Computed values

Crystal, Case, Theory, Remark, "Surface binding energy of the solute relative to a substitutional site in bulk Al, negative for binding, for the site inherited from the cleaved boundary [eV]"
Pb solute at the Σ9(221)[1-10] STGB in fcc Al, Γ = 1/0.96 atoms/nm², r2SCAN, not checked against measurements, -1.93